First-principles data

Zn3TeSe2 (space group Cc) by r²SCAN+rVV10 => shear modulus 28 GPa, Young's modulus 73 GPa
Y2Si3O3N4 (space group P21) by DFT-r2SCAN => shear modulus 98 GPa, Young's modulus 246 GPa
La3Ni4Ga4 (space group I-43m) by DFT-r2SCAN => shear modulus 39 GPa, Young's modulus 104 GPa
Hf4Co2In5 (space group P2/m) by DFT-r2SCAN => shear modulus 65 GPa, Young's modulus 161 GPa
ZrCuSiAs-type LaZnAsO (space group P4/nmm) by r²SCAN+rVV10 => shear modulus 45 GPa, Young's modulus 113 GPa
Zr3C (space group R-3m) by DFT-PBEsol => shear modulus 38 GPa, Young's modulus 103 GPa
AgIn2PSe2 (space group I-4m2) by r²SCAN+rVV10 => shear modulus 17 GPa, Young's modulus 46 GPa
Fe7Ni3 (space group P4/mmm) by DFT-r2SCAN => shear modulus 33 GPa, Young's modulus 94 GPa
Tb3Fe5O12 (space group Ia-3d) by r²SCAN+U => shear modulus 77 GPa, Young's modulus 201 GPa
ThN (space group P4/nmm) by DFT-r2SCAN => shear modulus 28 GPa, Young's modulus 68 GPa
AuInO2 (space group P63/mmc) by DFT-r2SCAN => shear modulus 36 GPa, Young's modulus 99 GPa
Mg2Ag6Ga (space group P42/mnm) by r²SCAN+rVV10 => shear modulus 25 GPa, Young's modulus 70 GPa
FePd6Bi (space group Fm-3m) by DFT-r2SCAN => shear modulus 57 GPa, Young's modulus 153 GPa
LiInSiSe4 (space group I-4) by r²SCAN+rVV10 => shear modulus 18 GPa, Young's modulus 45 GPa
In3AsO7 (space group P21/m) by DFT-r2SCAN => shear modulus 80 GPa, Young's modulus 210 GPa
HfVN2 (space group P63/mmc) by DFT-r2SCAN => shear modulus 131 GPa, Young's modulus 326 GPa
Co2Sn3Se3 (space group R-3) by DFT-r2SCAN => shear modulus 61 GPa, Young's modulus 150 GPa
CuAl8Si7O28 (space group P1) by DFT-r2SCAN => shear modulus 77 GPa, Young's modulus 194 GPa
PbLa4Se3 (space group I4/mmm) by r²SCAN+rVV10 => shear modulus 36 GPa, Young's modulus 91 GPa
La5Ru19P12 (space group P-62m) by DFT-r2SCAN => shear modulus 91 GPa, Young's modulus 238 GPa
Li2WO4-IV by DFT-r2SCAN => shear modulus 31 GPa, Young's modulus 82 GPa
TmPdGa5 (space group P4/mmm) by DFT-r2SCAN => shear modulus 40 GPa, Young's modulus 105 GPa
Ti5Mn7 (space group P-3m1), no spin by DFT-r2SCAN => shear modulus 44.7 GPa, Young's modulus 125 GPa
CoNi3Si4 (space group P21/m) by DFT-r2SCAN => shear modulus 90 GPa, Young's modulus 233 GPa
Ba3GeCl2 (space group Immm) by r²SCAN+rVV10 => shear modulus 13 GPa, Young's modulus 33 GPa
NiSO4 (space group Cmcm) by r²SCAN+U => shear modulus 59 GPa, Young's modulus 146 GPa
Ag2CdSiSe2S2 (space group C2) by DFT-r2SCAN => shear modulus 16 GPa, Young's modulus 43 GPa
Ru2Ge (space group Pnma) by DFT-r2SCAN => shear modulus 99 GPa, Young's modulus 263 GPa
HfFe6Ge6 (space group P6/mmm) by DFT-r2SCAN => shear modulus 88 GPa, Young's modulus 220 GPa
Sc16GaGe7Se32 (space group P-43m) by DFT-PBEsol => shear modulus 10 GPa, Young's modulus 29 GPa
Nb4MoC4 (space group I4/m) by DFT-r2SCAN => shear modulus 179 GPa, Young's modulus 438 GPa
ScPd5 (space group P6/mmm) by DFT-r2SCAN => shear modulus 52 GPa, Young's modulus 140 GPa